Calculations on DyPtP in P-6m2, No. 187 with r²SCAN yield an elastic modulus c11 of 252 GPa, an elastic modulus c12 of 162 GPa, an elastic modulus c13 of 84.7 GPa, an elastic modulus c33 of 163 GPa and an elastic modulus c44 of 56.7 GPa.